Simulation summary

compound; space group; method; Drude plasma frequency [eV]; root mean square (RMS) electron velocity on the Fermi surface [×10⁵ m/s]; ρλ [×10⁻¹⁶ Ω m²]; lowest plasma frequency ωp [eV]; maximum plasma energy ħω_p [eV]; resistivity scaling figure of merit ρλ for the best axis [×10⁻¹⁶ Ω m²]
tetragonal Sn2PdIrLa; P4/nmm; DFT-r2SCAN; 4.30; 5.35; 14.7; 2.76; 4.89; 11.5
monoclinic Pt2Mg3Sr; C2/m; DFT-r2SCAN; 3.33; 5.49; 26.0; 2.80; 3.76; 21.0